DFT results

FeMn$_{4}$ intermetallic (No. 87), at 8 GPa by PET-OMat-S (machine-learned potential) → average volume per atom 10.6 A^3/atom